rev-vdW-DF2 predicts that Ru(10-11) with adsorbed Ru(CH3CH) has a shortest bond from adsorbate Ru to surface Ru of 2.42 Å, a shortest bond from adsorbate C to surface Ru of 2.08 Å, a shortest bond from adsorbate H to surface Ru of 1.80 Å, a Ru-C bond length within the adsorbate of 2.03 Å, a longest C-H bond length within the adsorbate of 1.23 Å and a C-C bond length within the adsorbate of 1.52 Å.